Simulation summary

Within r2SCAN+rVV10, BN [P63/mmc] (layered hexagonal structure, in tension along [10-10], other stresses relaxed) is found to have a distance between the B-N neighbours that the load stretches most (at 12.5% tensile strain) of 1.632 Å, a distance between the B-N neighbours that the load stretches most (at 15% tensile strain) of 1.688 Å, a distance between the B-N neighbours that the load stretches most (at 17.5% tensile strain) of 1.756 Å, a distance between the B-N neighbours that the load stretches most (at 20% tensile strain) of 1.830 Å and a distance between the B-N neighbours that the load stretches most (at 22.5% tensile strain) of 1.919 Å.